{"compound": "AgMg₈Cd₇Te₁₆", "space_group": "P1, no. 1", "system": "(1 0 0) facet", "method": "the study of adsorption in BEEF-vdW (on RPBE's structures)", "standard deviation of the chlorine adsorption energy over the BEEF-vdW ensemble [eV]": 0.19}
{"compound": "TiGeTe", "space_group": "P4/nmm", "system": "(001) surface, slab: large", "method": "the study of adsorption in BEEF-vdW (on RPBE's structures)", "standard deviation of the chlorine adsorption energy over the BEEF-vdW ensemble [eV]": 0.14}
{"compound": "ScZn2", "space_group": "P6/mmm", "system": "(11-20) surface, slab: large", "method": "the study of adsorption in BEEF-vdW (on RPBE's structures)", "standard deviation of the chlorine adsorption energy over the BEEF-vdW ensemble [eV]": 0.20, "BEEF-vdW ensemble spread in ΔE_ads(OH) [eV]": 0.26, "BEEF-vdW error estimate for the adsorption energy of Cl relative to that of OH [eV]": 0.13}
{"compound": "TiGeSb", "space_group": "P4/nmm", "system": "(001) surface, slab: large", "method": "the study of adsorption in BEEF-vdW (on RPBE's structures)", "standard deviation of the chlorine adsorption energy over the BEEF-vdW ensemble [eV]": 0.14}
{"compound": "ordered NiGe₀.₂₅Si₀.₇₅", "space_group": "Pm, no. 6", "system": "(0 1 1) facet, slab: large", "method": "the study of adsorption in BEEF-vdW (on RPBE's structures)", "standard deviation of the chlorine adsorption energy over the BEEF-vdW ensemble [eV]": 0.12, "BEEF-vdW ensemble spread in ΔE_ads(OH) [eV]": 0.15, "BEEF-vdW error estimate for the adsorption energy of Cl relative to that of OH [eV]": 0.06}